DFT results

formula & case & theory & remark & result \\
\hline
α-cristobalite SiO₂(101) slab with single (Q3) silanols at a coverage of 4.9 nm⁻² & surface O atom (bonded to Si, and to In of the adsorbate; 0.1 Å above the adsorbate-free surface's top heavy atom; one of 2 alike) beside reacted In(NMe2)3 (turned into C6H20InN3 (with H2 from the slab, on O)), coverage 0.61 per nm² & HSE06 ΔSCF on r²SCAN+rVV10 geometries & its lab check passed, but had no case like this; other products may be lower & oxygen 1s ionisation energy referred to the adsorbate-free surface's vacuum level after calibration against a single measured line 535.99 eV; binding energy offset of the oxygen 1s photoemission peak from the substrate's own peak -1.97 eV \\
monoclinic HfO₂(1̄11) hydroxylated to 2.3 bridged and 2.3 terminal OH groups/nm² & surface O atom (bonded to 2 H and Hf; 0.5 Å above the adsorbate-free surface's top heavy atom) beside intact adsorbed CoCp(CO)2, coverage 0.76 per nm² & HSE06 ΔSCF on r²SCAN+rVV10 geometries & its lab check passed, but had no case like this; a bond of the surface opens; less sure, as electrons probably drifted into a level that the hole pulls down & oxygen 1s ionisation energy referred to the adsorbate-free surface's vacuum level after calibration against a single measured line 539.81 eV; binding energy offset of the oxygen 1s photoemission peak from the substrate's own peak 4.61 eV \\
non-crystalline Al₂O₃ carrying 7.2 OH per nm² of surface & - & r²SCAN ΔSCF on r²SCAN+rVV10 geometries & one small patch, and a learned potential made the glass; the surface is metastable, as it has a lower form & interior O 1s BE (depth ≈ 5 Å, vs. E_vac, one-point calibration to experiment) 536.03 eV \\
hydroxylated m-ZrO₂(1̄11) slab with 4.5 bridge-bonded OH per nm² of surface & surface O atom (bonded to 3 Zr, and to Cl of the adsorbate; 0.8 Å below the adsorbate-free surface's top heavy atom) beside reacted ClF3 (split into ClF (on O) and 2 × F (on Zr)), coverage 0.75 per nm² & HSE06 ΔSCF on r²SCAN+rVV10 geometries & its lab check passed, but had no case like this; other products may be lower & oxygen 1s ionisation energy referred to the adsorbate-free surface's vacuum level after calibration against a single measured line 536.14 eV; binding energy offset of the oxygen 1s photoemission peak from the substrate's own peak 1.51 eV \\